First-principles data

| Crystal | Space group | Case | Method | Remark | Semilocal electron affinity [eV] | Semilocal ionisation energy [eV] |
|---|---|---|---|---|---|---|
| monoclinic AlNbO₄ | - | (001) surface | r2SCAN+rVV10 | - | 3.56 | 7.59 |
| tetragonal Ba₂MgZr₃O₉ | P4/mmm, #123 | (001) surface | r2SCAN+rVV10 | the crystal distorts in a learned potential | 3.16 | 6.40 |
| monoclinic MnGaF₅ | C2/c, #15 | (112̄) surface | r2SCAN+rVV10 | - | 3.58 | 6.49 |
| orthorhombic La₃VO₆ | Cmc2₁, #36 | (110) surface | r2SCAN | about 0.8 eV more on a face of like energy | 1.07 | 1.93 |